First-principles data

Calculations on KYbS₂ (R-3m) (at 300 K) with r2SCAN meta-GGA yield a κ_lat of 6.6 W/m·K, a kL (no isotope scattering) of 6.8 W/m·K, a lattice thermal conductivity at a grain size of 100 nm of 4.4 W/m·K, a thermal diffusivity α (lattice only) of 4.3 mm²/s, a volumetric specific heat at constant volume of 1.55 MJ/(m³ K) and a heat-capacity-weighted anharmonic linewidth-to-frequency ratio in percent of 1.2. With r2SCAN+rVV10, we obtain for β-TeI (C2/m) (at 300 K) a median speed of heat-carrying phonons along the lowest-κ direction of 0.80 km/s and a median lifetime of the phonons responsible for heat conduction along the hardest heat-flow direction of 15 ps.